tetragonal CuInSe₂(110) grown on tetragonal Ga₂AsP(100) [zincblende (110)] | HSE06 (remark: not checked against measurements) | valence offset (film less substrate): -0.05 eV | conduction offset (film less substrate): -1.08 eV
tetragonal Ga₂AsP(112) [zincblende (110)] grown on tetragonal AlGaAs₂(100) [zincblende (110)], lattice match 4 | r2SCAN+rVV10 (remark: not checked against measurements) | valence offset (film less substrate): 0.07 eV | conduction offset (film less substrate): 0.09 eV
orthorhombic Sr₃GeO(100) grown on cubic ZrO₂(110) | r2SCAN+rVV10 with HSE06 band edges | valence offset (film less substrate): 4.09 eV | conduction offset (film less substrate): -0.25 eV
I41/a ZrGeO4(001) on R-3m AgInO2(01-12) | r2SCAN+rVV10 with HSE06 band edges | valence offset (film less substrate): -1.20 eV | conduction offset (film less substrate): 3.01 eV
monoclinic Ga₂O₃(100) grown on tetragonal SnO₂(101) | r2SCAN+rVV10 (remark: this method missed its lab check) | valence offset (film less substrate): 0.04 eV
cubic antiperovskite Ca₃PN(110) grown on β-Li₃Sb(110) | r2SCAN+rVV10 with HSE06 band edges | valence offset (film less substrate): 0.52 eV | conduction offset (film less substrate): 1.11 eV
F-43m CdTe(100) on F-43m InSb(100), fit 2 | HSE06 | valence offset (film less substrate): -0.47 eV [experiment: the interface of InSb with CdTe: valence band offset = 0.87 eV (in size, (100) face, room temperature deposit, not ordered, abrupt interface, soft X-ray photoemission)]
cubic CdS(111)A grown on cubic GaAs(111)B, lattice match 3 | HSE06 (remark: not checked against measurements) | valence offset (film less substrate): -1.84 eV | conduction offset (film less substrate): -1.07 eV
tetragonal InGaP₂(112) [zincblende (110)] grown on tetragonal Si₃Ge(112) [diamond structure (110)] | r2SCAN+rVV10 (remark: not checked against measurements) | valence offset (film less substrate): -0.42 eV | conduction offset (film less substrate): 0.50 eV
Fm-3m ScN(100) on Fm-3m MgS(100) | r2SCAN+rVV10 with HSE06 band edges | valence offset (film less substrate): 0.87 eV | conduction offset (film less substrate): -2.04 eV
tetragonal PrSF(001) grown on tetragonal LaOF(001) | r2SCAN+rVV10 with HSE06 band edges (remark: 4f levels left out) | valence offset (film less substrate): 1.07 eV | conduction offset (film less substrate): -3.25 eV
cubic InP(100) grown on tetragonal MgSiAs₂(001), lattice match 2 | r2SCAN+rVV10 (remark: not checked against measurements) | valence offset (film less substrate): -0.07 eV | conduction offset (film less substrate): -0.47 eV
tetragonal ZnSnAs₂(101) grown on tetragonal ZnGeAs₂(101), lattice match 2 | r2SCAN+rVV10 (remark: not checked against measurements) | valence offset (film less substrate): 0.01 eV | conduction offset (film less substrate): -0.31 eV
P21/m HfSe3(001) on F-43m GaN(110) | r2SCAN+rVV10 with HSE06 band edges | valence offset (film less substrate): 0.20 eV | conduction offset (film less substrate): -1.98 eV
rhombohedral KErS₂(101̄4) grown on SnSe(111) [Cmcm] | r2SCAN+rVV10 with HSE06 band edges (remark: 4f levels left out) | valence offset (film less substrate): -1.43 eV | conduction offset (film less substrate): 1.28 eV
chalcopyrite AgAlTe₂(110) grown on cubic GaSb(110) | r2SCAN+rVV10 with dielectric-dependent hybrid r2SCAN band edges (remark: not checked against measurements) | valence offset (film less substrate): -0.95 eV | conduction offset (film less substrate): 0.76 eV
tetragonal ZnGeAs₂(100) grown on cubic Si(100), lattice match 2 | r2SCAN+rVV10 (remark: this method missed its lab check) | valence offset (film less substrate): 0.33 eV | conduction offset (film less substrate): 0.18 eV
monoclinic As₂Te₃(100) grown on rhombohedral AlF₃(0001) | r2SCAN+rVV10 with HSE06 band edges | valence offset (film less substrate): 6.92 eV | conduction offset (film less substrate): -3.17 eV
cubic ZnS(110) grown on pyrochlore-type La₂Zr₂O₇(110) | r2SCAN+rVV10 with HSE06 band edges | valence offset (film less substrate): 1.49 eV | conduction offset (film less substrate): -0.65 eV
tetragonal CdSnAs₂(110) grown on cubic CdSe(110) | HSE06 (remark: not checked against measurements) | valence offset (film less substrate): 0.89 eV | conduction offset (film less substrate): -0.31 eV
chalcopyrite MgGeP₂(110) grown on cubic AlP(110) | r2SCAN+rVV10 with HSE06 band edges (remark: not checked against measurements) | valence offset (film less substrate): 0.26 eV | conduction offset (film less substrate): 0.08 eV
monoclinic TiS₃(001) grown on rhombohedral ScAlCO(011̄2) | r2SCAN+rVV10 with HSE06 band edges | valence offset (film less substrate): -0.56 eV | conduction offset (film less substrate): -0.64 eV
B3 AlSb(110) grown on cubic CdSe(110) | r2SCAN+rVV10 | valence offset (film less substrate): 1.15 eV
hexagonal CuI(101̄0) grown on tetragonal Sm₂O₂Te(102) | r2SCAN+rVV10 with HSE06 band edges (remark: 4f levels left out) | valence offset (film less substrate): -0.45 eV | conduction offset (film less substrate): 0.12 eV